Calculated properties

[transition-state theory on rev-vdW-DF2//r²SCAN+rVV10 (no better than guessing on published processes)] adsorbate-free TiN(100) paired with non-crystalline SiO₂ bearing 4.1 OH per square nanometre, initial uptake of RuO4 after the inhibitor pyridine (100 Pa; a full layer wherever it stays), at 10 Pa precursor (remark: this method missed its lab check on sticking probabilities; first steps on ideal surfaces, not a film's selectivity; one patch of a glass that a learned potential made; the limits are for a further step that takes 1 s or no time; the slab has a lower form; this approach missed its lab check on selectivity; uptake on TiN(100) may be too high): lower limit of log10 of the uptake rate on TiN(100) over that on SiO₂ at 150 °C = 12.2, lower limit of log10 of the uptake rate on TiN(100) over that on SiO₂ at 250 °C = 10.7, lower limit of log10 of the uptake rate on TiN(100) over that on SiO₂ at 350 °C = 9.6, log10(r_TiN(100)/r_SiO₂) upper bound (150 °C) = 24.7, log10(r_TiN(100)/r_SiO₂) upper bound (250 °C) = 23.1, log10(r_TiN(100)/r_SiO₂) upper bound (350 °C) = 21.9